Simulation summary

compound & symmetry & theory & cohesive energy per atom with spin-orbit coupling (SOC) [eV per atom] & measured \\
\hline
orthorhombic-I HfO2 & - & r2SCAN & 7.68 & HfO2 (monoclinic, P21/c): cohesive energy = 7.6959 eV per atom (0 K) \\
La3CrWO6S3 & P63/m & r2SCAN & 6.28 & - \\
monoclinic ZnWO4 & - & r2SCAN & 5.54 & - \\
NaTaOCl4 & C2 & r2SCAN+rVV10 & 4.51 & - \\
Mg2TaN3 & C2/m & r2SCAN & 5.54 & - \\
Hf4TiN5 & I4/m & r2SCAN & 7.15 & - \\
β-Hf2O(PO4)2 & - & r2SCAN & 6.53 & - \\
monoclinic LaTaO4 & - & r2SCAN & 7.31 & - \\